DFT results

BaFeCoP2 (#22) was studied in DFT-PBEsol, where its volume equals 17.1 Å³/atom.